Computed values

Task: estimate the r2SCAN result for one bromine atom introduced into the amorphous TaN structure (in one cell, at the most stable site, with nearby atoms Ta 2.55, N 2.81, N 2.84, N 2.86, Ta 2.86, Ta 2.92, Ta 3.00, Ta 3.06, Ta 3.14 Å away) (remark: a learned potential made the glass).
Answer: ν_min of the three Br modes (host fixed) 121 cm^-1, second-highest of the three vibrational frequencies of Br in the frozen host 151 cm^-1 and vibrational frequency ν_max of Br (highest of 3 modes, fixed host) 221 cm^-1